Computed values

DFT-r2SCAN run on NaLi2Br3 (space group Cc) finished: magnetic moment = 0.0 μB/atom
r²SCAN+rVV10 run on ZrIBr (space group P-6m2) finished: shear elastic modulus = 18.9 GPa, elastic modulus = 47.5 GPa
a learned potential, quasi-harmonic to first order, on a structure that the potential relaxed and DFT didn't run on BaPt4Sn12 (space group Im-3) finished: mean linear thermal expansivity at 300 K calculated with a machine-learned force field (MLFF) = 9.8 ppm/°C, mean linear thermal expansion coefficient from 300 to 1000 K predicted by a machine-learning potential = 10.0 ppm/°C, thermodynamic Grüneisen parameter at 300 K computed with a machine-learned interatomic potential = 1.57, thermal pressure coefficient at 300 K from a machine-learning potential = 2.58 MPa/K, linear thermal expansion coefficient along the a axis at 300 K from a machine-learning potential = 9.8 ppm/°C, linear thermal expansivity parallel to b at T = 300 K (machine-learned force field) = 9.8 ppm/°C
DFT-r2SCAN run on La3Sb (space group Pm-3m) finished: crystallographic density D_x = 7.13 g cm⁻³, energy above the lowest-energy combination of other phases = 87 meV per atom, E_coh per atom = 4.31 eV atom⁻¹, density of states at the Fermi energy = 1.14 per eV per atom
r²SCAN+rVV10 with independent particles and HSE06's gap, at long wavelengths run on cesium tin tribromide (CsSnBr3) (space group Cmcm) finished: independent-particle birefringence Δn in the long-wavelength limit = 0.257, independent-particle refractive index in the long-wavelength limit = 2.16
DFT-r2SCAN run on Zr5NiSb9 (space group P4/n) finished: crystallographic density D_x = 7.72 g cm⁻³, energy above the lowest-energy combination of other phases = 28 meV per atom, E_coh per atom = 4.37 eV atom⁻¹, density of states at the Fermi energy = 0.39 per eV per atom
DFT-r2SCAN run on Cs2PdC2 (space group P-3m1) finished: crystallographic density D_x = 4.47 g cm⁻³, energy above the lowest-energy combination of other phases = 0 meV per atom, E_coh per atom = 4.19 eV atom⁻¹
r²SCAN+rVV10 run on Mn2SbBr (space group R-3m) finished: CBM effective mass = 0.42 m0
DFT-r2SCAN run on D023-ZrGa3 (space group I4/mmm) finished: formation energy = -0.5 eV atom⁻¹
r²SCAN+rVV10 run on Sb3AsO6 (space group P21) finished: formation energy = -1.4 eV atom⁻¹
DFT-r2SCAN run on Mg3Pd (space group P63/mmc) finished: crystallographic density D_x = 3.84 g cm⁻³, energy above the lowest-energy combination of other phases = 26 meV per atom, E_coh per atom = 2.70 eV atom⁻¹, density of states at the Fermi energy = 0.46 per eV per atom
DFT-r2SCAN run on Na2SiN2 (space group Pbcn) finished: static relative permittivity = 14
r²SCAN+rVV10 run on CuSe2Cl (space group I212121) finished: crystallographic density D_x = 4.47 g cm⁻³, energy above the lowest-energy combination of other phases = 94 meV per atom, E_coh per atom = 3.00 eV atom⁻¹
DFT-r2SCAN run on SrCu2In (space group R-3m) finished: solar absorptivity of a planar surface = 35 %, Q_LSP (−ε′/ε″) at 555 nm = 0.64, 555 nm reflectivity = 53 %, daylight transmittance at a film thickness of 10 nm = 51 %, absolute reflectance anisotropy between polarizations at 555 nm = 25 points, middle principal plasma frequency normalised by the highest = 1
DFT-r2SCAN run on LuIr2Si2 (space group P4/nmm) finished: formation energy = -1.1 eV atom⁻¹
DFT-r2SCAN run on NaHgSb (space group F-43m) finished: formation energy = -0.3 eV atom⁻¹
DFT-r2SCAN run on Ni2PtIn3 (space group Cmmm) finished: magnetic moment = 0.0 μB/atom
DFT-r2SCAN run on AcPdH3 (space group Pm-3m) finished: crystallographic density D_x = 9.09 g cm⁻³, energy above the lowest-energy combination of other phases = 97 meV per atom, E_coh per atom = 3.44 eV atom⁻¹, density of states at the Fermi energy = 0.18 per eV per atom
PBEsol, at 300 K with vibrations run on ErZnGa (space group P63mc) finished: PBEsol volume at 300 K including vibrational effects = 19.04 Å³ per atom
Boltzmann equation in PET-MAD, on a structure that the potential relaxed and DFT didn't run on BaI2 (space group Fm-3m), temperature: 300 finished: wave-like tunneling fraction of κ_L at 300 K from the Boltzmann transport equation with a machine learning potential = 11 %, 4-phonon scattering normalised by total scattering for heat-transporting modes at 300 K (phonon Boltzmann equation, MLFF) = 15 %, Λ at κ_cum/κ_L = 0.5 (MLP-based phonon BTE, 300 K) = 8.2 nm
DFT-r2SCAN run on Li3TmZn5 (space group P-3m1) finished: crystallographic density D_x = 6.01 g cm⁻³, energy above the lowest-energy combination of other phases = 20 meV per atom, density of states at the Fermi energy = 0.38 per eV per atom
r²SCAN+D4 run on lutetium oxyiodide (LuOI) (space group C2/m) finished: magnetic moment = 0.0 μB/atom
DFT-r2SCAN run on Pt4PbSb7 (space group R3) finished: crystallographic density D_x = 10.93 g cm⁻³, energy above the lowest-energy combination of other phases = 29 meV per atom, E_coh per atom = 4.08 eV atom⁻¹, density of states at the Fermi energy = 0.35 per eV per atom
an independent-particle absorption spectrum (r²SCAN+rVV10, shifted to HSE06's gap) run on K2TeI2Cl4 (space group Pnnm) finished: birefringence at a wavelength of 589 nm = 0.869, real part of the complex refractive index at 589 nm = 2.52, calculated absorption onset relative to the band gap = 0.00 eV